CsK2Au3Sb2 in R-3m, neutral K vacancy, 32-atom cell | mTASK | theoretical maximum gap around the Fermi energy: 1.618 eV | theoretical HOMO-LUMO gap: 0.000 eV